First-principles data

Co on Hf's site in monoclinic HfO2 (P21/c) (charge -2, 3 unpaired electrons) was studied in DFT-PBEsol, where its shortest Co–O interatomic distance equals 2.04 angstrom, its bond-stretching force constant k between Co and its nearest O neighbor equals 2.3 eV/Å², its distance between Co and its 2nd closest neighboring O atom equals 2.06 angstrom, its Co–O stretching force constant for the 2nd nearest O atom equals 2.4 eV/Å², its Co–O distance (3rd nearest O atom) equals 2.12 angstrom and its k_stretch(Co–O) for the 3rd nearest O equals 1.1 eV/Å².
Within DFT-r2SCAN, a Co(i) center in alpha-Al2O3 (net charge: +1, number of unpaired electrons: 2) is found to have a Co-O bond length (6 nearest O atoms) of 2.05 angstrom, a spring constant along the Co–O axis for each of the 6 nearest O atoms of 7.4 eV/Å², a Co-Al bond length (2 nearest Al atoms) of 2.18 angstrom and a spring constant along the Co–Al axis for each of the 2 nearest Al atoms of 9.9 eV/Å².